Calculated properties

## monoclinic HfO2 in #14, La on the Hf site (LaHf), with the pure elements as reservoirs
r²SCAN with HSE06 band edges results
remark: not checked against measurements
formation energy with Fermi level in mid gap: 2.35 eV
most stable charge with Fermi level in mid gap: -1 e

## zinc blende InP in #216, Al at an interstitial site (Al_{i}), with the pure elements as reservoirs
rev-vdW-DF2 with HSE06 band edges results
remark: a lower state may be missing; not checked against measurements
formation energy with Fermi level in mid gap: 1.76 eV
most stable charge with Fermi level in mid gap: 2 e

## wurtzite AlN in P63mc, Br on N's site, with the pure elements as reservoirs
r²SCAN with HSE06 band edges results
remark: not converged with the cell's size; not checked against measurements
formation energy with Fermi level in mid gap: 5.32 eV
most stable charge with Fermi level in mid gap: 2 e

## wurtzite CdSe in #186, Co on the Cd site (CoCd), with the pure elements as reservoirs
r²SCAN+rVV10 with HSE06 band edges results
remark: not checked against measurements
formation energy with Fermi level in mid gap: 1.06 eV
most stable charge with Fermi level in mid gap: 0.00 e

## InAl7N8 in #8, Sn on the Al site (SnAl), an ordered alloy, on the 2a site with 4 N neighbours at a mean 1.91 Å, with the pure elements as reservoirs
DFT-HSE06 results
remark: a lower state may be missing; not checked against measurements
formation energy with Fermi level in mid gap: 3.62 eV
most stable charge with Fermi level in mid gap: 1 e
formation energy with Fermi level at valence band top (charge +1): 1.35 eV
formation energy with Fermi level at valence band top (charge -1): 9.41 eV

## zinc blende GeSi, Mn on the Ge site (MnGe), with the pure elements as reservoirs
r²SCAN with HSE06 band edges results
remark: not checked against measurements
formation energy with Fermi level in mid gap: 1.80 eV
most stable charge with Fermi level in mid gap: 0.00 e

## HfZrO4 in P-1, Sb on Hf's site, an ordered alloy, with the pure elements as reservoirs
r²SCAN with HSE06 band edges results
remark: not checked against measurements
formation energy with Fermi level in mid gap: 7.53 eV
most stable charge with Fermi level in mid gap: 1 e

## tetragonal SnO, Br on the O site (BrO), with the pure elements as reservoirs
r²SCAN+rVV10 with HSE06 band edges results
remark: an unsure finite-size correction; not converged with the cell's size; not checked against measurements
formation energy with Fermi level in mid gap: 4.49 eV
most stable charge with Fermi level in mid gap: 1 e

## tetragonal BaTiO3 in P4mm, interstitial Ru, with the pure elements as reservoirs
DFT-HSE06 results
remark: the perfect host is probably unstable at 0 K; a lower state may be missing; a hybrid suits this metal reservoir poorly; not checked against measurements
formation energy with Fermi level in mid gap: 3.26 eV
most stable charge with Fermi level in mid gap: 3 e
formation energy with Fermi level at valence band top (charge +4): -2.58 eV
formation energy with Fermi level at valence band top (charge +3): -1.79 eV
formation energy with Fermi level at valence band top (charge +2): 0.03 eV
formation energy with Fermi level at valence band top (charge +1): 2.13 eV

## zinc-blende CdS in F-43m, P on Cd's site, with the pure elements as reservoirs
rev-vdW-DF2 with HSE06 band edges results
remark: not checked against measurements
formation energy with Fermi level in mid gap: 2.33 eV
most stable charge with Fermi level in mid gap: 1 e

## ZnInGaO4 in #160, Re on the Zn site (ReZn), with the pure elements as reservoirs
r²SCAN with HSE06 band edges results
remark: an unsure finite-size correction; not checked against measurements
formation energy with Fermi level in mid gap: -0.06 eV
most stable charge with Fermi level in mid gap: 3 e

## 1T-HfS2 in #164, Mo at an interstitial site (Mo_{i}), with the pure elements as reservoirs
DFT-HSE06 results
remark: a lower state may be missing; a hybrid suits this metal reservoir poorly; not checked against measurements
formation energy with Fermi level in mid gap: -0.30 eV
most stable charge with Fermi level in mid gap: 2 e
formation energy with Fermi level at valence band top (charge +3): -2.96 eV
formation energy with Fermi level at valence band top (charge +2): -2.13 eV
formation energy with Fermi level at valence band top (charge +1): -0.46 eV

## rhombohedral YOF in #166, Ta at an interstitial site (Ta_{i}), with the pure elements as reservoirs
r²SCAN with HSE06 band edges results
remark: a lower state may be missing; an unsure finite-size correction; not checked against measurements
formation energy with Fermi level in mid gap: 4.17 eV
most stable charge with Fermi level in mid gap: 3 e

## 3C-SiC in F-43m, Pd on C's site, with the pure elements as reservoirs
rev-vdW-DF2 with HSE06 band edges results
remark: not converged with the cell's size; not checked against measurements
formation energy with Fermi level in mid gap: 3.51 eV
most stable charge with Fermi level in mid gap: 2 e

## cubic InAs in #216, Ti at an interstitial site (Ti_{i}), with the pure elements as reservoirs
rev-vdW-DF2 with HSE06 band edges results
remark: a lower state may be missing; not checked against measurements
formation energy with Fermi level in mid gap: 0.41 eV
most stable charge with Fermi level in mid gap: 3 e

## 2H-WSe2 in #194, Ca on the W site (CaW), with the pure elements as reservoirs
DFT-HSE06 results
remark: a hybrid suits this metal reservoir poorly; not checked against measurements
formation energy with Fermi level in mid gap: 1.65 eV
most stable charge with Fermi level in mid gap: -1 e
formation energy with Fermi level at valence band top (charge 0): 2.16 eV
formation energy with Fermi level at valence band top (charge -1): 2.41 eV
formation energy with Fermi level at valence band top (charge -2): 3.50 eV

## Al7BN8 in #8, Mo on the B site (MoB), an ordered alloy, in the growth that favours it most, with chemical potentials relative to the elements of 0 eV for Mo and -1.66 eV for B
r²SCAN with HSE06 band edges results
remark: the host itself is unstable; the chemical potentials are unsure; not checked against measurements
formation energy with Fermi level in mid gap: -0.20 eV

## rhombohedral GeTe, Mg at an interstitial site (Mg_{i}), with the pure elements as reservoirs
DFT-HSE06 results
remark: a lower state may be missing; not checked against measurements
formation energy with Fermi level in mid gap: 0.57 eV
most stable charge with Fermi level in mid gap: 2 e
formation energy with Fermi level at valence band top (charge +2): -0.16 eV
formation energy with Fermi level at valence band top (charge 0): 1.14 eV

## ZrO2 in #29, N on the O site (NO), on the 4a site with 3 Zr + 1 O neighbours at a mean 2.23 Å, with the pure elements as reservoirs
DFT-HSE06 results
remark: not checked against measurements
formation energy with Fermi level in mid gap: 4.76 eV
most stable charge with Fermi level in mid gap: -1 e
formation energy with Fermi level at valence band top (charge +4): -1.36 eV
formation energy with Fermi level at valence band top (charge +3): -0.24 eV
formation energy with Fermi level at valence band top (charge +2): 1.52 eV
formation energy with Fermi level at valence band top (charge +1): 3.33 eV

## rutile TiO2 in P42/mnm, Gd on Ti's site, with the pure elements as reservoirs
r²SCAN with HSE06 band edges results
remark: the guest's 4f shell is frozen; not checked against measurements
formation energy with Fermi level in mid gap: 1.37 eV
most stable charge with Fermi level in mid gap: -1 e

## cristobalite-like GeSe2 in I-42d, O on Se's site, with the pure elements as reservoirs
r²SCAN+rVV10 with HSE06 band edges results
remark: not checked against measurements
formation energy with Fermi level in mid gap: -1.65 eV
most stable charge with Fermi level in mid gap: 0.00 e

## Si2ON2 in Cmc21, interstitial Ti, with the pure elements as reservoirs
rev-vdW-DF2 with HSE06 band edges results
remark: a lower state may be missing; an unsure finite-size correction; not checked against measurements
formation energy with Fermi level in mid gap: 2.77 eV
most stable charge with Fermi level in mid gap: 2 e

## bixbyite Sc2O3, C on the Sc site (CSc), on the 24d site with 6 O neighbours at a mean 2.12 Å, with the pure elements as reservoirs
r²SCAN with HSE06 band edges results
remark: not checked against measurements
formation energy with Fermi level in mid gap: 9.05 eV
most stable charge with Fermi level in mid gap: 1 e

## alpha-quartz SiO2 in P3221, Br on O's site, with the pure elements as reservoirs
r²SCAN with HSE06 band edges results
remark: not converged with the cell's size; not checked against measurements
formation energy with Fermi level in mid gap: 5.25 eV
most stable charge with Fermi level in mid gap: 1 e

## ZnTe in F-43m, interstitial W, with the pure elements as reservoirs
rev-vdW-DF2 with HSE06 band edges results
remark: a lower state may be missing; not checked against measurements
formation energy with Fermi level in mid gap: 5.45 eV
most stable charge with Fermi level in mid gap: 1 e

## sapphire (Al2O3), Cr at an interstitial site (Cr_{i}), with the pure elements as reservoirs
r²SCAN with HSE06 band edges results
remark: a lower state may be missing; not checked against measurements
formation energy with Fermi level in mid gap: 5.05 eV
most stable charge with Fermi level in mid gap: 2 e

## α-Ga2O3, Co at an interstitial site (Co_{i}), with the pure elements as reservoirs
rev-vdW-DF2 with HSE06 band edges results
remark: a lower state may be missing; an unsure finite-size correction; not checked against measurements
formation energy with Fermi level in mid gap: 1.12 eV
most stable charge with Fermi level in mid gap: 3 e

## B4C in Cm, interstitial Al, with the pure elements as reservoirs
r²SCAN with HSE06 band edges results
remark: a lower state may be missing; not checked against measurements
formation energy with Fermi level in mid gap: 5.73 eV
most stable charge with Fermi level in mid gap: 1 e

## cubic BP, H at an interstitial site (H_{i}), with the pure elements as reservoirs
DFT-HSE06 results
remark: not checked against measurements
formation energy with Fermi level in mid gap: 2.67 eV
most stable charge with Fermi level in mid gap: 0.00 e
formation energy with Fermi level at valence band top (charge +1): 1.70 eV
formation energy with Fermi level at valence band top (charge 0): 2.67 eV
formation energy with Fermi level at valence band top (charge -1): 3.99 eV

## zinc blende GaP in #216, Co on the Ga site (CoGa), with the pure elements as reservoirs
r²SCAN with HSE06 band edges results
remark: not checked against measurements
formation energy with Fermi level in mid gap: 1.05 eV
most stable charge with Fermi level in mid gap: -1 e

## ferroelectric LiNbO3 in R3c, interstitial Ni, with the pure elements as reservoirs
rev-vdW-DF2 with HSE06 band edges results
remark: a lower state may be missing; not checked against measurements
formation energy with Fermi level in mid gap: 0.51 eV
most stable charge with Fermi level in mid gap: 2 e

## 3R-MoS2, Fe on the Mo site (FeMo), with the pure elements as reservoirs
rev-vdW-DF2 with HSE06 band edges results
remark: not checked against measurements
formation energy with Fermi level in mid gap: 3.06 eV
most stable charge with Fermi level in mid gap: 0.00 e